First-principles data

Calculations on a 4-atom Mn cluster on monolayer MoSe2 (lowest form found, unreacted with the surface) with PBEsol (remark: the same calculation in r2SCAN+rVV10 missed its lab check; rests on an intact structure that is metastable against reacting with the surface) yield an energy to detach one atom as an isolated adatom of 1.50 eV and an energy to split into adsorbed clusters of 2 and 2 atoms of 2.39 eV.
With r2SCAN+rVV10, we obtain for a 5-atom bismuth nucleus on the clean ZrN(100) surface (putative global minimum, unreacted with the surface) (remark: this method missed its lab check; the program warned about an electronic state; the flat form isn't level) an energy to detach one atom as an isolated adatom of -0.20 eV.
Calculations on a 4-atom Ni cluster on θ-TaN(0001), with a full layer of NH in the places of the next N (lowest form found, unreacted with the surface) with r2SCAN+rVV10 (remark: this method missed its lab check; rests on an intact structure that is metastable against reacting with the surface; the program warned about an electronic state; the slab's magnetism may be an artefact; an idealized termination) yield an energy to detach one atom as an isolated adatom of -0.28 eV.
Calculations on the Ru_6 cluster on α-cristobalite SiO₂(101) (4.9 NH₂/nm²) (putative global minimum, unreacted with the surface) with rev-vdW-DF2 (remark: the same calculation in r2SCAN+rVV10 missed its lab check; may include a change of the surface itself; an atom lies within the surface; includes the cost of raising sunken adatoms to the surface; includes a change of depth between the clusters; the surface is metastable, as it has a lower form) yield an energy to detach one atom as an isolated adatom of 2.65 eV.
With rev-vdW-DF2, we obtain for Mg 4-mer on clean Ge(100) reconstructed p(2×2) with buckled dimers (putative global minimum, unreacted with the surface) (remark: the same calculation in r2SCAN+rVV10 missed its lab check; may include a change of the surface itself; an atom lies within the surface; the flat form isn't level) an energy to detach one atom as an isolated adatom of 0.11 eV.
With PBEsol, we obtain for a supported Bi_5 cluster on W(110) with a half-monolayer (2×1) adlayer of O in 3-fold hollows (putative global minimum, unreacted with the surface) (remark: the same calculation in r2SCAN+rVV10 missed its lab check; a larger cell may hold a lower, longer shape; the flat form isn't level) an energy to detach one atom as an isolated adatom of -0.09 eV.
With r2SCAN+rVV10, we obtain for adsorbed Cu cluster of size n = 5 on Si(110) whose top Si atoms each carry one H (putative global minimum, unreacted with the surface) (remark: this method missed its lab check; includes a change of depth between the clusters; a larger cell may hold a lower, longer shape; rests on an intact structure that is metastable against reacting with the surface) an energy to detach one atom as an isolated adatom of 0.24 eV.
Calculations on a 5-atom Pt cluster on β-Si3N4(10-10) with 4.5 NH2 and 4.5 NH per nm² (lowest form found, unreacted with the surface) with PBEsol (remark: the same calculation in r2SCAN+rVV10 missed its lab check; an atom lies within the surface; may include a change of the surface itself; a lower flat form between the capping groups may have been missed; rests on an intact structure that is metastable against reacting with the surface; the flat form isn't level) yield an energy to detach one atom as an isolated adatom of 1.49 eV.